r2SCAN+rVV10 predicts that Ta$_{2}$CrRh$_{9}$ (P-3m1, no. 164) has a net spin moment of 0.16 μB/atom.
PET-OMAD-S (machine-learned potential) predicts that Ti$_{6}$AgSb$_{2}$ (P-62m, no. 189) has a modulus of rigidity (Hill average) of 46.65 GPa, a Hill Young's modulus E$_{H}$ of 123.9 GPa, an elastic stiffness coefficient c$_{11}$ of 189.5 GPa, an elastic stiffness coefficient c$_{12}$ of 90.32 GPa, an elastic stiffness coefficient c$_{13}$ of 101.7 GPa and an elastic stiffness coefficient c$_{33}$ of 130.0 GPa.
PET-OMat-S (machine-learned potential) predicts that BaMgIn$_{2}$Ge (Imm2, no. 44) has a modulus of rigidity (Hill average) of 13.56 GPa, a Hill Young's modulus E$_{H}$ of 36.01 GPa, a Hill-averaged Poisson ratio of 0.328, a longitudinal sound speed in the polycrystalline material of 3.124 km/s, a v$_{t}$ (polycrystal) of 1.581 km/s and a Debye temperature from elastic constants of 172.9 K.
mBEEF predicts that Sr2Au2ZnSi5 (Amm2) (+0.5% uniaxial strain along [100]) has a mean atomic volume of 19.6 Å3/atom.